## MgCd2S3 (Cmc21)
HSE06 results
computed band gap Eg: 2.9 eV

## Mg30NbVO32 (P4/mmm)
r²SCAN+U results
magnetic moment: 0.0 μ_B/atom